DFT results

Crystal	Space group	Case	Theory	Remark	Result
Hf5O2Zn2Zr	Amm2, #38	-	hybrid DFT (HSE06)	-	formation energy -1.16 eV per atom
AgF4Sc(010) surface	P2_1/c, #14	5.2 Å thick film	DFT (LDA)	-	electron affinity 3.71 eV
Ge2IrLa(001) surface	Cmcm, #63	4.4 Å thick film	DFT-PBEsol	-	work function 3.82 eV
Mn3SiTi2(10-10) surface	P6_3/mmc, #194	4.1 Å thick film	PET-OMat-S (machine-learned potential)	-	surface energy 2.58 J/m²
AgHfPd14	P4/mmm, #123	neutral palladium vacancy (site 1 of 5), pure-element reservoirs, 32-atom supercell	mBEEF	doubtful: it includes the strain energy of another functional's geometry	formation energy 1.42 eV
CaCoF5	C2/c, #15	-	optB86b-vdW	not the ground state	largest spin moment on one atom 3.113 μB
MnPdS2(10-10) surface	R-3m, #166	5.4 Å thick film	DFT-PBEsol	-	calculated band gap 0.00 eV
Al3La3Si	Imm2, #44	-	DFT (r2SCAN)	-	density of states within about 0.2 eV of the Fermi level 0.699 states/eV per atom
CoRhSnZn	F-43m, #216	-	hybrid DFT (HSE06)	doubtful	bulk modulus 141 GPa
AlN3Sc2	-	(100)-oriented film, ~11 Å thick ({211} of the parent cubic lattice)	DFT (r2SCAN)	-	work function 3.56 eV
wadsleyite (Mg2O4Si)	Imma, #74	substitutional sodium on the magnesium site (site 1 of 3), 1/8 substitution	MS-PBEl	-	net spin moment of the cell 1 μB; largest spin moment on one atom 0.242 μB
KSe	P-62m, #189	substitutional rubidium on the potassium site (site 1 of 2), 1/18 substitution	MACE-MPA-0+D3(BJ) (machine-learned potential)	-	substitution energy 0.09 eV
Zn8S3O2SeTe2	Pmm2	-	LDA (VWN)	-	density of states within about 0.4 eV of the Fermi level 0.122 states/eV per atom
LiSe2TlZn(010) surface	C2/m, #12	6.2 Å thick film	DFT (LDA)	doubtful: it includes the strain energy of another functional's geometry	surface energy 0.50 J/m²
K2OsBr6	Fm-3m	neutral Br vacancy, 36-atom cell	DFT (r2SCAN)	-	spin polarisation near the Fermi level -85.20 %; net spin moment of the cell 7 μB; largest spin moment on one atom 1.405 μB
Mg15Sb	P-6m2, #187	substitutional copper on the magnesium site (site 2 of 5), 1/45 substitution	DFT (r2SCAN)	-	lattice constant a 6.342 Å; lattice constant c 10.22 Å; mean distance from the doped site to its 12 nearest neighbours 3.062 Å; change in volume per atom -1.635 %